A 2D slab of BiSbTe3 (-1.5% uniaxial strain in its plane, at right angles to a shortest lattice vector) was studied in PBE+D4, where its EA equals 4.2 eV.

orthorhombic HfGeO4 (space group Pmmm) (at 5 GPa) was studied in GLLB-SC, where its average electron effective mass equals 0.35 m₀.

MgCu2SiO4 (space group P-3m1) was studied in MACE-MPA-0 (machine-learned potential), where its arithmetic mean of the Voigt and Reuss shear moduli equals 51.91 GPa, its VRH-averaged elastic modulus E equals 138.2 GPa, its elastic stiffness c11 equals 197.2 GPa, its elastic stiffness c12 equals 82.95 GPa, its elastic stiffness c13 equals 98.99 GPa and its elastic stiffness c33 equals 302.6 GPa.

trigonal RbFeSe2O8 (space group P321) was studied in PBE+U, where its mean atomic volume equals 18 A^3/atom.